[r2SCAN] Mg4CuAu5 in P4/mmm: shear modulus = 31.9 GPa, Young's modulus = 86.7 GPa, Poisson ratio = 0.36, density = 11.3 g/cm³, hydrostatic bulk modulus = 101 GPa, universal anisotropy index = 3.7
[r2SCAN] Ag2AuIn in I4/mmm: shear modulus = 22.5 GPa, Young's modulus = 63.0 GPa, Poisson ratio = 0.40, density = 11.9 g/cm³, hydrostatic bulk modulus = 101 GPa, universal anisotropy index = 3.3
[r²SCAN+rVV10] C4H6CdO6 in P-1: shear modulus = 14.0 GPa, Young's modulus = 36.7 GPa, Poisson ratio = 0.31, density = 2.66 g/cm³, hydrostatic bulk modulus = 19.4 GPa, universal anisotropy index = 8.4
[r2SCAN] Pd2PtAg2Au2 in C2/m: shear modulus = 44.9 GPa, Young's modulus = 123 GPa, Poisson ratio = 0.37, density = 14.8 g/cm³, hydrostatic bulk modulus = 159 GPa, universal anisotropy index = 1.0
[r2SCAN] Co3SnGe2 in P6/mmm: shear modulus = 99.9 GPa, Young's modulus = 250 GPa, Poisson ratio = 0.25, density = 8.53 g/cm³, hydrostatic bulk modulus = 168 GPa, universal anisotropy index = 0.08
[r2SCAN] Sc3Ir5B2 in P4/mbm: shear modulus = 119 GPa, Young's modulus = 303 GPa, Poisson ratio = 0.28, density = 13.3 g/cm³, hydrostatic bulk modulus = 225 GPa, universal anisotropy index = 0.04
[r²SCAN+rVV10] C8H2I3NO4Pb in P31: shear modulus = 11.6 GPa, Young's modulus = 30.1 GPa, Poisson ratio = 0.30, density = 4.17 g/cm³, hydrostatic bulk modulus = 22.8 GPa, universal anisotropy index = 1.7
[r2SCAN] BaIr6Al12 in R-3m: shear modulus = 61.7 GPa, Young's modulus = 159 GPa, Poisson ratio = 0.29, density = 8.21 g/cm³, hydrostatic bulk modulus = 124 GPa, universal anisotropy index = 0.37
[r2SCAN] CaPd4Ga8 in I4/mmm: shear modulus = 47.2 GPa, Young's modulus = 124 GPa, Poisson ratio = 0.31, density = 8.01 g/cm³, hydrostatic bulk modulus = 110 GPa, universal anisotropy index = 0.10
[r²SCAN+U] Sr2LaMoO6 in P2_1/c: shear modulus = 53.0 GPa, Young's modulus = 140 GPa, Poisson ratio = 0.32, density = 5.64 g/cm³, hydrostatic bulk modulus = 128 GPa, universal anisotropy index = 0.51
[r2SCAN] Sc6WSb2 in P-62m: shear modulus = 47.7 GPa, Young's modulus = 119 GPa, Poisson ratio = 0.24, density = 5.61 g/cm³, hydrostatic bulk modulus = 76.7 GPa, universal anisotropy index = 0.19
[r²SCAN+rVV10] YInGeS4 in P2_1: shear modulus = 17.4 GPa, Young's modulus = 43.5 GPa, Poisson ratio = 0.25, density = 3.93 g/cm³, hydrostatic bulk modulus = 27.2 GPa, universal anisotropy index = 1.0
[r2SCAN] Y2MoO3(SeO3)3 in P-1: shear modulus = 41.9 GPa, Young's modulus = 108 GPa, Poisson ratio = 0.28, density = 4.92 g/cm³, hydrostatic bulk modulus = 80.8 GPa, universal anisotropy index = 1.1
[r2SCAN] ZrMnSb2 in P-3m1: shear modulus = 44.5 GPa, Young's modulus = 110 GPa, Poisson ratio = 0.24, density = 6.87 g/cm³, hydrostatic bulk modulus = 68.9 GPa, universal anisotropy index = 0.84
[r²SCAN+rVV10] Hg2AsCl2 in C2/m: shear modulus = 8.9 GPa, Young's modulus = 25.1 GPa, Poisson ratio = 0.41, density = 7.16 g/cm³, hydrostatic bulk modulus = 43.8 GPa, universal anisotropy index = 17
[r²SCAN+rVV10] GaAl2Te3 in C2/m: shear modulus = 13.5 GPa, Young's modulus = 33.6 GPa, Poisson ratio = 0.25, density = 4.50 g/cm³, hydrostatic bulk modulus = 18.6 GPa, universal anisotropy index = 2.7